| compound | space group | method | result |
|---|---|---|---|
| monoclinic calcium metavanadate | C2/m | r²SCAN | energy above the convex hull 0.0 meV atom⁻¹; cohesive energy per atom 5.98 eV per atom; ρ 3.10 g/cm3 |
| hexagonal SrYPt2As2 | P63/mmc | r²SCAN | Drude plasma energy 3.9 eV; r.m.s. band velocity at the Fermi level 0.65 ×10⁶ m/s; spin-summed Fermi-level DOS 0.30 per eV per atom; total e–ph coupling constant 0.43; transport electron-phonon coupling constant 0.43; λ_tr-weighted median phonon energy 9.9 meV |